DFT results

strained cells' levels (r2SCAN, without spin-orbit coupling) predicts that 1T-ZrS2 [#164] (temperature: 600, bands: hse06, carriers: holes, doping: 19) has a valence-band deformation potential of 2.4 eV.
Boltzmann equation in r2SCAN, with Ag's mass set to 63.5 predicts that silver indium gallium sulfide (Ag2InGaS4) [#82] (temperature: 300, mass of: Ag, mass: 63.5) has a directionally averaged κL at 300 K from the r2SCAN phonon BTE with one element's mass altered of 1.14 W m⁻¹ K⁻¹, a r2SCAN Boltzmann-transport lattice thermal conductivity κl along the best-conducting direction at 300 K after mass substitution on one element of 1.15 W m⁻¹ K⁻¹, a lattice thermal conductivity along the least conductive direction at 300 K (BTE, r2SCAN, one element's atomic mass modified) of 1.12 W m⁻¹ K⁻¹, a ratio of maximum to minimum directional lattice thermal conductivity at 300 K from the Boltzmann transport equation with r2SCAN and an altered atomic mass for one element of 1.03, a mean phonon thermal conductivity of the isotopically pure crystal at 300 K from the Boltzmann transport equation in r2SCAN, with the mass of one element altered of 1.14 W m⁻¹ K⁻¹ and an average frequency-normalised phonon broadening at 300 K from Boltzmann transport in r2SCAN with a modified mass for one element of 4.68 %.